[r2SCAN+rVV10] Sr2CaZnN (space group P4/mmm): unscreened Drude plasma energy = 2.34 eV, smallest principal Drude plasma energy ħω_p = 1.57 eV, lowest volume plasmon energy Ep = 9.47 eV, solar energy absorption of an opaque layer = 62 %, luminous transmittance of a 10 nm thick film = 56 %, energy width ΔE of the hyperbolic window = 0.17 eV
[r2SCAN+rVV10] Hg(SeH)Br (space group Cm, #8): electron occupation of the 5d subshell per mercury atom = 9.9, normalized first moment of the occupied Hg 5d projected density of states about the VBM = -6.31 eV, electron occupation of the 1s subshell per hydrogen atom = 0.6, normalized first moment of the occupied H 1s projected density of states about the VBM = -4.80 eV, electron occupation of the 4p subshell per selenium atom = 4.6, normalized first moment of the occupied Se 4p projected density of states about the VBM = -2.74 eV
[DFT (r2SCAN)] Sr5Au2Ge2 (space group Cmce): maximum ρλ over the transport axes = 50.9 ×10⁻¹⁶ Ω m²
[DFT (r2SCAN)] Mg₃Pd₂Pt₂ (space group C2/m, #12): unscreened Drude plasma energy = 5.64 eV, smallest principal Drude plasma energy ħω_p = 5.56 eV, localised surface plasmon Q factor (−ε1/ε2) for 633 nm light = 0.55, solar energy absorption of an opaque layer = 33 %, luminous transmittance of a 10 nm thick film = 34 %, energy width ΔE of the hyperbolic window = 0.00 eV
[DFT (r2SCAN)] YbAgMo₂O₈ (space group I-4, #82): volume = 12.6 Å^3/atom
[DFT (r2SCAN)] VSi (space group P2₁3, #198) (remark: metallic, and in good metals electrons carry most of the heat): electronic heat conductivity λe at room temperature by the Wiedemann–Franz–Lorenz law = 25 W/(m K), B/G ratio = 2.22, vl = 7.77 km s⁻¹, sound velocity vT (shear mode) = 4.13 km s⁻¹, average sound velocity = 4.61 km s⁻¹, ΘD = 583 K, theoretical minimum κL = 1.6 W/(m K)
[r2SCAN+rVV10] Y₅Sb₂Te₂ (space group Cmce, #64): minimum Y–Te interatomic distance = 3.05 Å, minimum Y–Sb interatomic distance = 3.06 Å
[r2SCAN+rVV10] Cu(C₃H₄O₃N)₂·2H₂O (space group P-1, #2): C45 = 3.7 GPa, C46 = -0.1 GPa, C56 = 0.5 GPa
[r2SCAN+U] CrO(PO₄) (space group Cc, #9): electron effective mass at 5° from the c axis = 34 m_0, b-axis electron effective mass = 48 m_0
[DFT (r2SCAN)] Pr3Pt3Sb4 (space group I-43d): Re(ε) at 633 nm = 12, imaginary part of the relative permittivity at 633 nm = 9.6
[DFT (r2SCAN)] Ca₄Rh₉Ga₅ (space group R-3m, #166): Re(ε) at 633 nm = -8.8, imaginary part of the relative permittivity at 633 nm = 20
[DFT (r2SCAN)] Ba6SrMg5 (space group Immm): average net Bader charge per Ba atom = 0.85 e, average net Bader charge per Sr atom = 0.69 e, average net Bader charge per Mg atom = -1.16 e